Relaxed structures from a DFT study of SiH3N(CH3)2 adsorbed on Si-terminated MnP-type RhSi(011) (axes b < a < c) precovered with 12.6 Si per nm²

They can include metastable forms and reference structures, such as a clean host or a free molecule. Learned potentials proposed many of the starting structures, and made any amorphous part.

A slab (C2H9NRh48Si69), relaxed in rev-vdW-DF2 with the first 48 atoms held:
129
Lattice="13.2151 0 0 -5.5688 11.9845 0 0 0 27.5" pbc="T T F"
Si 12.645 1.027 6
Si 5.431 1.414 6
Si 7.949 4.023 6
Si 0.735 4.41 6
Si 3.253 7.019 6
Si 9.255 7.406 6
Si -1.443 10.016 6
Si 4.559 10.403 6
Rh 10.353 0.718 6.726
Rh 1.421 2.201 6.726
Rh 5.657 3.714 6.726
Rh 9.94 5.197 6.726
Rh 0.961 6.71 6.726
Rh 5.244 8.194 6.726
Rh -3.735 9.707 6.726
Rh 0.548 11.19 6.726
Rh 3.475 0.243 6.992
Rh 7.711 1.756 6.992
Rh -1.221 3.239 6.992
Rh 3.015 4.752 6.992
Rh 7.298 6.235 6.992
Rh -1.681 7.748 6.992
Rh 2.602 9.231 6.992
Rh 6.838 10.744 6.992
Si 3.701 2.543 7.718
Si 9.702 2.93 7.718
Si -0.995 5.539 7.718
Si 5.006 5.926 7.718
Si 7.524 8.535 7.718
Si 0.31 8.922 7.718
Si 2.828 11.531 7.718
Si -4.386 11.918 7.718
Si 0.161 2.173 8.795
Si 6.162 2.559 8.795
Si 8.68 5.169 8.795
Si 1.466 5.556 8.795
Si 3.984 8.165 8.795
Si -3.23 8.552 8.795
Si -0.712 11.161 8.795
Si 5.289 11.548 8.795
Rh 6.848 0.35 9.521
Rh 11.084 1.863 9.521
Rh 2.152 3.346 9.521
Rh 6.388 4.859 9.521
Rh -2.544 6.343 9.521
Rh 1.692 7.856 9.521
Rh 5.975 9.339 9.521
Rh -3.004 10.852 9.521
Rh 4.216 1.409 9.776
Rh 8.45 2.93 9.836
Rh -0.472 4.405 9.803
Rh 3.764 5.914 9.814
Rh 8.056 7.4 9.794
Rh -0.949 8.901 9.788
Rh 3.343 10.389 9.766
Rh 7.586 11.928 9.758
Si 9.099 0.702 10.539
Si 1.928 1.103 10.488
Si 4.441 3.685 10.544
Si 10.454 4.091 10.49
Si -0.28 6.711 10.523
Si 5.804 7.054 10.499
Si 8.243 9.713 10.458
Si 1.07 10.066 10.472
Si 4.749 9.384 11.543
Si 5.624 0.413 11.582
Si 11.619 0.8 11.566
Si 0.955 3.398 11.602
Si 9.448 6.374 11.629
Si 2.241 6.762 11.572
Si -2.483 9.705 11.579
Si 6.953 3.829 11.672
Rh 6.769 10.616 12.228
Rh 3.303 0.068 12.252
Rh 2.488 9.095 12.346
Rh 7.611 1.563 12.438
Rh -1.361 3.062 12.363
Rh 2.923 4.553 12.44
Rh -1.766 7.538 12.416
Rh 7.171 6.132 12.454
Rh 4.489 7.069 12.543
Rh 8.747 8.564 12.53
Rh -0.227 10.069 12.457
Rh 0.686 1.124 12.627
Rh 9.212 4.063 12.568
Rh 0.285 5.57 12.612
Rh 4.105 11.555 12.639
Rh 4.983 2.607 12.665
Si 1.713 11.278 13.237
Si 5.227 4.874 13.338
Si -2.046 5.326 13.339
Si 0.566 7.93 13.311
Si 6.403 8.405 13.257
Si -4.156 10.858 13.25
Si 9.993 1.829 13.372
Si 2.655 2.318 13.365
Si -0.546 2.209 14.409
Si 1.926 5.484 14.422
Si 5.614 10.418 14.389
Si 3.042 7.703 14.456
Si -1.93 11.212 14.542
Si 6.559 1.382 14.59
Si 3.278 10.053 14.707
Si 7.384 11.891 14.83
Si -0.207 4.489 14.942
Si 9.023 4.891 14.861
Si 7.614 6.788 14.884
Si -2.001 7.726 14.883
Si 4.161 1.457 14.952
Si 5.202 6.541 14.995
Si 9.057 8.611 14.995
Si -0.324 9.488 15.021
Si 8.573 2.592 15.057
Si 1.422 11.107 15.778
Si -2.122 5.569 15.911
Si -3.969 10.778 15.866
H 3.977 4.183 16.227
H 2.019 2.791 16.451
H 5.608 3.548 16.596
N 4.01 2.157 16.864
C 4.556 3.548 16.912
H 2.143 1.177 17.217
C 2.552 2.198 17.209
H -1.102 11.695 17.838
H 6.335 1.379 17.911
H 4.471 3.956 17.933
Si 4.888 1.111 18.08
H 2.42 2.664 18.198
H 4.407 1.601 19.406

A slab (C2H9NRh48Si69), relaxed in rev-vdW-DF2 with the first 48 atoms held:
129
Lattice="13.2151 0 0 -5.5688 11.9845 0 0 0 27.5" pbc="T T F"
Si 12.645 1.027 6
Si 5.431 1.414 6
Si 7.949 4.023 6
Si 0.735 4.41 6
Si 3.253 7.019 6
Si 9.255 7.406 6
Si -1.443 10.016 6
Si 4.559 10.403 6
Rh 10.353 0.718 6.726
Rh 1.421 2.201 6.726
Rh 5.657 3.714 6.726
Rh 9.94 5.197 6.726
Rh 0.961 6.71 6.726
Rh 5.244 8.194 6.726
Rh -3.735 9.707 6.726
Rh 0.548 11.19 6.726
Rh 3.475 0.243 6.992
Rh 7.711 1.756 6.992
Rh -1.221 3.239 6.992
Rh 3.015 4.752 6.992
Rh 7.298 6.235 6.992
Rh -1.681 7.748 6.992
Rh 2.602 9.231 6.992
Rh 6.838 10.744 6.992
Si 3.701 2.543 7.718
Si 9.702 2.93 7.718
Si -0.995 5.539 7.718
Si 5.006 5.926 7.718
Si 7.524 8.535 7.718
Si 0.31 8.922 7.718
Si 2.828 11.531 7.718
Si -4.386 11.918 7.718
Si 0.161 2.173 8.795
Si 6.162 2.559 8.795
Si 8.68 5.169 8.795
Si 1.466 5.556 8.795
Si 3.984 8.165 8.795
Si -3.23 8.552 8.795
Si -0.712 11.161 8.795
Si 5.289 11.548 8.795
Rh 6.848 0.35 9.521
Rh 11.084 1.863 9.521
Rh 2.152 3.346 9.521
Rh 6.388 4.859 9.521
Rh -2.544 6.343 9.521
Rh 1.692 7.856 9.521
Rh 5.975 9.339 9.521
Rh -3.004 10.852 9.521
Rh 4.217 1.41 9.776
Rh 8.45 2.93 9.838
Rh -0.471 4.406 9.806
Rh 3.765 5.915 9.82
Rh 8.058 7.401 9.794
Rh -0.948 8.903 9.79
Rh 3.342 10.389 9.767
Rh 7.587 11.929 9.759
Si 9.098 0.702 10.539
Si 1.929 1.104 10.486
Si 4.442 3.684 10.548
Si 10.455 4.091 10.49
Si -0.281 6.713 10.519
Si 5.807 7.055 10.493
Si 8.244 9.714 10.457
Si 1.07 10.066 10.476
Si 4.747 9.389 11.542
Si 5.625 0.416 11.583
Si 11.618 0.8 11.566
Si 0.958 3.398 11.602
Si 9.452 6.374 11.629
Si 2.239 6.763 11.572
Si -2.482 9.706 11.579
Si 6.953 3.829 11.672
Rh 6.767 10.615 12.228
Rh 3.304 0.071 12.251
Rh 7.61 1.564 12.441
Rh -1.36 3.057 12.369
Rh 7.172 6.133 12.441
Rh -1.764 7.54 12.419
Rh 2.488 9.094 12.357
Rh 2.926 4.559 12.455
Rh 4.488 7.069 12.535
Rh 8.748 8.564 12.528
Rh -0.226 10.074 12.464
Rh 0.688 1.122 12.623
Rh 9.215 4.064 12.567
Rh 0.28 5.566 12.603
Rh 4.103 11.554 12.64
Rh 4.983 2.61 12.673
Si -4.155 10.859 13.249
Si 1.712 11.281 13.248
Si 5.234 4.875 13.341
Si -2.043 5.324 13.343
Si 0.561 7.932 13.312
Si 6.404 8.407 13.253
Si 9.992 1.828 13.366
Si 2.652 2.319 13.37
Si -0.516 2.217 14.407
Si 1.907 5.518 14.404
Si 5.615 10.428 14.39
Si 3.05 7.712 14.459
Si -1.922 11.204 14.532
Si 6.551 1.387 14.593
Si 3.282 10.063 14.719
Si 7.39 11.896 14.837
Si 9.045 4.875 14.871
Si 7.645 6.778 14.858
Si -1.987 7.727 14.889
Si 4.143 1.452 14.961
Si -0.192 4.496 14.956
Si 5.24 6.582 14.962
Si 9.07 8.607 14.988
Si -0.311 9.489 15.031
Si 8.578 2.581 15.054
Si 1.429 11.115 15.798
Si -2.11 5.571 15.922
Si -3.963 10.768 15.862
H 3.686 4.608 16.4
H 1.984 2.775 16.559
H 6.039 3.726 16.648
N 3.965 2.056 16.91
Si 4.638 3.742 17.138
H 2.081 1.089 17.157
C 2.506 2.1 17.251
H 4.264 0.067 17.601
H 5.734 1.082 17.6
C 4.654 1.077 17.802
H 2.377 2.454 18.287
H 4.572 3.991 18.609
H 4.468 1.337 18.856

A slab (C2H9NRh48Si69), relaxed in rev-vdW-DF2 with the first 48 atoms held:
129
Lattice="13.2151 0 0 -5.5688 11.9845 0 0 0 27.5" pbc="T T F"
Si 12.645 1.027 6
Si 5.431 1.414 6
Si 7.949 4.023 6
Si 0.735 4.41 6
Si 3.253 7.019 6
Si 9.255 7.406 6
Si -1.443 10.016 6
Si 4.559 10.403 6
Rh 10.353 0.718 6.726
Rh 1.421 2.201 6.726
Rh 5.657 3.714 6.726
Rh 9.94 5.197 6.726
Rh 0.961 6.71 6.726
Rh 5.244 8.194 6.726
Rh -3.735 9.707 6.726
Rh 0.548 11.19 6.726
Rh 3.475 0.243 6.992
Rh 7.711 1.756 6.992
Rh -1.221 3.239 6.992
Rh 3.015 4.752 6.992
Rh 7.298 6.235 6.992
Rh -1.681 7.748 6.992
Rh 2.602 9.231 6.992
Rh 6.838 10.744 6.992
Si 3.701 2.543 7.718
Si 9.702 2.93 7.718
Si -0.995 5.539 7.718
Si 5.006 5.926 7.718
Si 7.524 8.535 7.718
Si 0.31 8.922 7.718
Si 2.828 11.531 7.718
Si -4.386 11.918 7.718
Si 0.161 2.173 8.795
Si 6.162 2.559 8.795
Si 8.68 5.169 8.795
Si 1.466 5.556 8.795
Si 3.984 8.165 8.795
Si -3.23 8.552 8.795
Si -0.712 11.161 8.795
Si 5.289 11.548 8.795
Rh 6.848 0.35 9.521
Rh 11.084 1.863 9.521
Rh 2.152 3.346 9.521
Rh 6.388 4.859 9.521
Rh -2.544 6.343 9.521
Rh 1.692 7.856 9.521
Rh 5.975 9.339 9.521
Rh -3.004 10.852 9.521
Rh 4.214 1.409 9.775
Rh 8.452 2.933 9.832
Rh -0.472 4.403 9.803
Rh 3.764 5.912 9.818
Rh 8.053 7.397 9.796
Rh -0.949 8.904 9.787
Rh 3.344 10.387 9.766
Rh 7.587 11.929 9.755
Si 9.105 0.702 10.529
Si 1.925 1.105 10.491
Si 4.441 3.684 10.55
Si 10.456 4.09 10.49
Si -0.28 6.715 10.511
Si 5.804 7.05 10.513
Si 8.241 9.713 10.454
Si 1.071 10.065 10.474
Si 4.749 9.374 11.545
Si 5.618 0.41 11.577
Si 11.625 0.806 11.567
Si 0.958 3.394 11.603
Si 9.442 6.374 11.628
Si 2.247 6.762 11.572
Si -2.485 9.708 11.58
Si 6.951 3.836 11.672
Rh 6.769 10.617 12.219
Rh 3.301 0.073 12.252
Rh 7.612 1.557 12.405
Rh -1.358 3.062 12.378
Rh -1.771 7.54 12.406
Rh 2.487 9.093 12.353
Rh 2.917 4.551 12.456
Rh 7.174 6.133 12.483
Rh 8.745 8.566 12.523
Rh -0.229 10.072 12.461
Rh 0.689 1.126 12.636
Rh 9.212 4.062 12.566
Rh 0.274 5.57 12.586
Rh 4.491 7.063 12.562
Rh 4.106 11.551 12.629
Rh 4.983 2.604 12.67
Si -4.159 10.857 13.25
Si 1.717 11.275 13.234
Si -2.053 5.331 13.339
Si 0.559 7.929 13.307
Si 6.407 8.405 13.261
Si 9.991 1.826 13.358
Si 2.659 2.319 13.395
Si 5.22 4.866 13.352
Si -0.525 2.219 14.417
Si 1.885 5.534 14.394
Si 5.616 10.417 14.381
Si 3.062 7.701 14.467
Si -1.922 11.201 14.528
Si 6.581 1.374 14.556
Si 3.28 10.052 14.712
Si 7.381 11.896 14.834
Si -0.226 4.51 14.939
Si 8.998 4.9 14.851
Si 7.568 6.783 14.927
Si -2.025 7.731 14.87
Si 4.19 1.436 14.967
Si 8.584 2.592 15.043
Si 9.026 8.606 14.995
Si -0.323 9.472 15.025
Si 5.159 6.476 15.057
Si 1.431 11.11 15.788
Si -2.148 5.58 15.909
Si -3.97 10.779 15.858
H 5.124 3.88 16.505
H 2.476 4.003 16.535
H 1.515 1.708 16.856
N 4.188 2.008 16.931
H 6.223 2.604 17.118
C 5.222 3.048 17.219
Si 2.53 2.712 17.264
H 3.635 0.062 17.61
H 5.398 0.384 17.594
C 4.41 0.817 17.809
H 5.099 3.428 18.247
H 2.522 2.917 18.744
H 4.367 1.125 18.866

A slab (C2H9NRh48Si69), relaxed in rev-vdW-DF2 with the first 48 atoms held:
129
Lattice="13.2151 0 0 -5.5688 11.9845 0 0 0 27.5" pbc="T T F"
Si 12.645 1.027 6
Si 5.431 1.414 6
Si 7.949 4.023 6
Si 0.735 4.41 6
Si 3.253 7.019 6
Si 9.255 7.406 6
Si -1.443 10.016 6
Si 4.559 10.403 6
Rh 10.353 0.718 6.726
Rh 1.421 2.201 6.726
Rh 5.657 3.714 6.726
Rh 9.94 5.197 6.726
Rh 0.961 6.71 6.726
Rh 5.244 8.194 6.726
Rh -3.735 9.707 6.726
Rh 0.548 11.19 6.726
Rh 3.475 0.243 6.992
Rh 7.711 1.756 6.992
Rh -1.221 3.239 6.992
Rh 3.015 4.752 6.992
Rh 7.298 6.235 6.992
Rh -1.681 7.748 6.992
Rh 2.602 9.231 6.992
Rh 6.838 10.744 6.992
Si 3.701 2.543 7.718
Si 9.702 2.93 7.718
Si -0.995 5.539 7.718
Si 5.006 5.926 7.718
Si 7.524 8.535 7.718
Si 0.31 8.922 7.718
Si 2.828 11.531 7.718
Si -4.386 11.918 7.718
Si 0.161 2.173 8.795
Si 6.162 2.559 8.795
Si 8.68 5.169 8.795
Si 1.466 5.556 8.795
Si 3.984 8.165 8.795
Si -3.23 8.552 8.795
Si -0.712 11.161 8.795
Si 5.289 11.548 8.795
Rh 6.848 0.35 9.521
Rh 11.084 1.863 9.521
Rh 2.152 3.346 9.521
Rh 6.388 4.859 9.521
Rh -2.544 6.343 9.521
Rh 1.692 7.856 9.521
Rh 5.975 9.339 9.521
Rh -3.004 10.852 9.521
Rh 4.214 1.409 9.775
Rh 8.451 2.933 9.832
Rh -0.472 4.403 9.803
Rh 3.764 5.912 9.818
Rh 8.053 7.397 9.796
Rh -0.949 8.904 9.787
Rh 3.344 10.387 9.767
Rh 7.587 11.929 9.755
Si 9.105 0.702 10.53
Si 1.925 1.105 10.491
Si 4.441 3.684 10.55
Si 10.456 4.09 10.49
Si -0.28 6.715 10.511
Si 5.804 7.051 10.513
Si 8.241 9.713 10.454
Si 1.071 10.065 10.474
Si 4.749 9.374 11.545
Si 5.618 0.41 11.577
Si 11.626 0.806 11.567
Si 0.958 3.394 11.604
Si 9.442 6.374 11.627
Si 2.247 6.762 11.572
Si -2.485 9.708 11.579
Si 6.951 3.835 11.672
Rh 6.77 10.617 12.22
Rh 3.301 0.073 12.251
Rh 7.612 1.557 12.406
Rh -1.357 3.062 12.378
Rh -1.771 7.54 12.406
Rh 2.487 9.092 12.354
Rh 2.917 4.551 12.457
Rh 7.174 6.134 12.481
Rh 8.745 8.566 12.523
Rh -0.229 10.072 12.461
Rh 0.69 1.126 12.637
Rh 9.212 4.062 12.565
Rh 0.273 5.57 12.584
Rh 4.492 7.063 12.563
Rh 4.106 11.551 12.629
Rh 4.983 2.603 12.669
Si -4.159 10.857 13.25
Si 1.717 11.275 13.233
Si -2.053 5.331 13.339
Si 0.558 7.929 13.306
Si 6.408 8.405 13.261
Si 9.992 1.826 13.358
Si 2.659 2.319 13.396
Si 5.22 4.865 13.352
Si -0.525 2.22 14.417
Si 1.881 5.538 14.392
Si 5.616 10.416 14.382
Si 3.063 7.7 14.468
Si -1.922 11.2 14.526
Si 6.583 1.371 14.556
Si 3.28 10.052 14.713
Si 8.997 4.9 14.85
Si 7.381 11.896 14.832
Si -0.227 4.511 14.94
Si 7.567 6.782 14.926
Si -2.028 7.73 14.869
Si 4.192 1.433 14.966
Si 8.585 2.592 15.042
Si 9.024 8.606 14.998
Si -0.325 9.469 15.024
Si 5.159 6.473 15.059
Si 1.429 11.109 15.789
Si -2.151 5.58 15.909
Si -3.971 10.78 15.857
H 5.144 3.867 16.509
H 2.511 4.021 16.508
H 1.511 1.739 16.823
N 4.187 2.006 16.93
H 6.227 2.581 17.129
Si 2.534 2.73 17.241
C 5.23 3.035 17.224
H 3.61 0.067 17.609
H 5.375 0.37 17.603
C 4.39 0.814 17.811
H 5.106 3.417 18.25
H 2.509 2.941 18.721
H 4.344 1.125 18.867

A slab (C2H9NRh48Si69), relaxed in rev-vdW-DF2 with the first 48 atoms held:
129
Lattice="13.2151 0 0 -5.5688 11.9845 0 0 0 27.5" pbc="T T F"
Si 12.645 1.027 6
Si 5.431 1.414 6
Si 7.949 4.023 6
Si 0.735 4.41 6
Si 3.253 7.019 6
Si 9.255 7.406 6
Si -1.443 10.016 6
Si 4.559 10.403 6
Rh 10.353 0.718 6.726
Rh 1.421 2.201 6.726
Rh 5.657 3.714 6.726
Rh 9.94 5.197 6.726
Rh 0.961 6.71 6.726
Rh 5.244 8.194 6.726
Rh -3.735 9.707 6.726
Rh 0.548 11.19 6.726
Rh 3.475 0.243 6.992
Rh 7.711 1.756 6.992
Rh -1.221 3.239 6.992
Rh 3.015 4.752 6.992
Rh 7.298 6.235 6.992
Rh -1.681 7.748 6.992
Rh 2.602 9.231 6.992
Rh 6.838 10.744 6.992
Si 3.701 2.543 7.718
Si 9.702 2.93 7.718
Si -0.995 5.539 7.718
Si 5.006 5.926 7.718
Si 7.524 8.535 7.718
Si 0.31 8.922 7.718
Si 2.828 11.531 7.718
Si -4.386 11.918 7.718
Si 0.161 2.173 8.795
Si 6.162 2.559 8.795
Si 8.68 5.169 8.795
Si 1.466 5.556 8.795
Si 3.984 8.165 8.795
Si -3.23 8.552 8.795
Si -0.712 11.161 8.795
Si 5.289 11.548 8.795
Rh 6.848 0.35 9.521
Rh 11.084 1.863 9.521
Rh 2.152 3.346 9.521
Rh 6.388 4.859 9.521
Rh -2.544 6.343 9.521
Rh 1.692 7.856 9.521
Rh 5.975 9.339 9.521
Rh -3.004 10.852 9.521
Rh 4.215 1.408 9.774
Rh 8.452 2.933 9.829
Rh -0.473 4.404 9.802
Rh 3.763 5.914 9.813
Rh 8.053 7.397 9.794
Rh -0.949 8.901 9.788
Rh 3.343 10.387 9.767
Rh 7.587 11.928 9.754
Si 9.104 0.701 10.529
Si 1.925 1.105 10.486
Si 4.442 3.686 10.543
Si 10.454 4.092 10.49
Si -0.279 6.711 10.522
Si 5.803 7.051 10.511
Si 8.241 9.712 10.453
Si 1.069 10.063 10.475
Si 4.746 9.373 11.544
Si 5.616 0.406 11.576
Si 11.621 0.8 11.565
Si 0.954 3.395 11.603
Si 9.444 6.371 11.63
Si 2.243 6.763 11.574
Si -2.485 9.703 11.578
Si 6.952 3.834 11.671
Rh 3.298 0.069 12.247
Rh 6.767 10.613 12.217
Rh 7.609 1.553 12.398
Rh -1.36 3.061 12.365
Rh 2.918 4.546 12.441
Rh -1.768 7.537 12.411
Rh 2.484 9.096 12.355
Rh 7.172 6.132 12.478
Rh 8.744 8.562 12.52
Rh -0.23 10.072 12.463
Rh 0.686 1.123 12.627
Rh 9.212 4.061 12.57
Rh 0.282 5.57 12.608
Rh 4.488 7.066 12.556
Rh 4.103 11.55 12.63
Rh 4.983 2.603 12.66
Si -4.163 10.855 13.243
Si 1.713 11.279 13.24
Si 5.216 4.868 13.344
Si -2.047 5.326 13.341
Si 0.562 7.928 13.314
Si 6.405 8.402 13.261
Si 9.993 1.824 13.355
Si 2.661 2.311 13.377
Si -0.535 2.216 14.41
Si 1.922 5.497 14.416
Si 5.609 10.415 14.38
Si 3.046 7.704 14.461
Si -1.918 11.203 14.521
Si 6.571 1.385 14.553
Si 3.271 10.056 14.724
Si 7.376 11.896 14.821
Si -0.208 4.497 14.949
Si 9.004 4.897 14.858
Si 7.564 6.774 14.921
Si -2.021 7.727 14.876
Si 4.183 1.446 14.966
Si 8.584 2.591 15.034
Si 5.146 6.48 15.049
Si 9.027 8.595 14.992
Si -0.324 9.474 15.029
Si -3.977 10.774 15.835
Si 1.416 11.125 15.8
Si -2.137 5.572 15.907
H 5.846 4.046 16.4
H 2.947 3.775 16.53
H 2.024 2.266 16.769
N 4.135 2.044 16.937
C 2.888 2.849 17.122
Si 5.601 3.023 17.446
H 4.953 0.196 17.625
H 3.163 0.252 17.562
H 6.705 2.059 17.669
C 4.07 0.825 17.805
H 2.757 3.099 18.186
H 5.182 3.652 18.735
H 4.037 1.125 18.865
